Simulation summary

Within PBEsol, Pb5GeSe3S3 (P4/mmm) is found to have a bulk modulus of 57 GPa.
TaGe2 (P4/nmm) was studied in PET-OMat-S (machine-learned potential), where its shear modulus (Hill average) equals 69.92 GPa, its Young's modulus (Hill average) equals 180.0 GPa, its energy relative to the P6222 structure equals 81.96 meV/atom, its Poisson's ratio (Hill average) equals 0.287, its longitudinal speed of sound in a polycrystal equals 4.733 km/s and its transverse speed of sound in a polycrystal equals 2.587 km/s.
ScOCl (Pmmn) was studied in GW (G₀W₀@HSE06), where its calculated band gap equals 7.7 eV.
Within r2SCAN, Cd2FeHgTe4 (Pmm2) (+2.25% uniaxial strain along [010]) is found to have a volume of 34 Å³ per atom.
In2Ga3Al3N8 (P3m1) was studied in r2SCANh, where its calculated band gap equals 2.1 eV.
K2BaIrO4 (I-4m2) (-2% biaxial strain in the (001) plane) was studied in PBEsol+SOC, where its largest spin moment on one atom equals 1.379 μB and its largest orbital moment on one atom, in size equals 0.078 μB.
Within r2SCAN, MnGa2PO8 (Cmmm) is found to have a volume of 9 Å³ per atom.
Within LDA+U, Sc2NiAlO6 (R3) is found to have a calculated band gap of 1.4 eV.
Ca4Al2Ge2AsP (Pm) was studied in r2SCAN (remark: doubtful), where its extinction coefficient at 589 nm equals 1.122.
Within LDA, Ba2InO4 (I4/mmm) (remark: doubtful: it includes the strain energy of another functional's geometry) is found to have an energy of formation of -2.4 eV per atom.
PdHgIn4 (P4/mmm) was studied in vdW-DF3-opt2, where its energy of formation equals -0.2 eV per atom.
Ca2LaNbO6 (P2_1/c) (+1% uniaxial strain along [001], other dimensions held) was studied in r2SCAN, where its hole mass (harmonic mean over directions) equals 3.308 m_e, its energy relative to the unstrained cell equals 0.631 meV/atom and its uniaxial stress, positive in tension equals 1.813 GPa.